{"compound": "monoclinic V6CSe2", "space_group": "C2/m", "method": "PBEsol", "average volume per atom [A^3/atom]": 12.7}
{"compound": "trigonal SrCa3Ag4", "space_group": "P3m1", "method": "PBEsol", "average volume per atom [A^3/atom]": 30.7}